Computed values

r²SCAN+rVV10 gives Cs₄Au₂BiSb (space group Amm2) (temp. 300 K) a lattice thermal conductivity κ_L of 0.39 W m-1 K-1, a lattice thermal conductivity κ_l in the absence of isotopic disorder of 0.39 W m-1 K-1, a phonon thermal conductivity for a grain size of 100 nm of 0.34 W m-1 K-1, a lattice thermal diffusivity of 0.39 mm²/s, a volumetric specific heat at constant volume of 0.99 MJ/(m³ K) and a heat-capacity-weighted relative anharmonic linewidth (% of phonon frequency) of 6.1. r²SCAN+rVV10 gives Ba2NiZrS5 (space group Cmc21) (at 600 K) an a-axis phonon thermal conductivity κ_ph of 1.8 W m-1 K-1, a lattice thermal conductivity along the b axis of 0.57 W m-1 K-1 and a lattice thermal conductivity κ_l in the c direction of 0.68 W m-1 K-1.